Simulation summary

Mg2SiGeN4 (#7) / optB88-vdW / directional harmonic mean hole mass ⟨1/m_h*⟩⁻¹: 1.699 m0
CaAuO2 (#12) / HSE06 / unit-cell parameter a: 6.844 angstrom / cell length b: 9.577 angstrom / cell parameter along the c axis: 3.459 angstrom / density: 7.883 g/cm3 / average nearest-neighbor distance: 2.125 angstrom / angle β between the conventional lattice vectors a and c: 90.23 °
beta-gallium(II) selenide, under biaxial strain of +2% in the (10-10) plane / r2SCAN+D3(BJ) / lowest optical phonon frequency at Γ (imaginary shown as negative): 13.57 cm⁻¹
Ag2Ga2Se3Te (#5) / HSE06 / unit-cell parameter a: 12.78 angstrom / cell length b: 6.065 angstrom / cell parameter along the c axis: 6.177 angstrom / density: 5.637 g/cm3 / average nearest-neighbor distance: 2.513 angstrom / angle β between the conventional lattice vectors a and c: 117.6 °
Zn2As (#129) / HSE06 / computed bandgap: 0.0 eV
BaMn2Sn2 (#139), +2.25% shear deformation between [100] and [001] / optB86b-vdW / density of states N(E) averaged over approximately E_F ± 0.2 eV: 0.389 states/eV per atom / highest spin magnetic moment among all atomic sites: 3.691 μ_B
CsNaMoCl6 (P312), +1.2% biaxial strain in the (0001) plane / PBEsol / density of states N(E) averaged over approximately E_F ± 0.2 eV: 0.824 states/eV per atom / spin polarisation in the vicinity of the Fermi level: 100 % / highest spin magnetic moment among all atomic sites: 1.428 μ_B / strain energy: 0.566 meV per atom / average in-plane stress (tensile positive): 0.206 GPa
Mg3HgS3Se (#8) / r2SCAN / formation enthalpy: -1.3 eV atom⁻¹
CsInS2 (#166) / LDA / formation enthalpy: -1.0 eV atom⁻¹
WAlSeS3 (#38) / r2SCAN / mean bond length at the Se site for 3-fold coordination: 2.488 angstrom
YScIn2N4 (Cm) / PBEsol (remark: doubtful) / one-third of the trace of the high-frequency dielectric tensor: 9.688 / orientationally averaged refractive index in the long-wavelength limit: 3.113
Ga2AlP2As (P-3m1) / r2SCAN / density of states N(E) averaged over approximately E_F ± 0.2 eV: 0.390 states/eV per atom / unscreened plasma energy averaged over polarisation directions: 5.983 eV / intraband plasma energy for polarisation parallel to the basal plane: 6.039 eV / intraband plasma frequency ω_p (E ∥ c): 5.871 eV / mean ρ_0 × λ over crystal directions: 12.02 10⁻¹⁶ Ω m² / basal-plane resistivity scaling figure of merit (ρ_0λ): 11.78 10⁻¹⁶ Ω m²